According to HSE12, the (0001) surface of MgMn2F6 [R-3] (20.3 Å film) has a maximum local spin moment of 4.465 μ_B.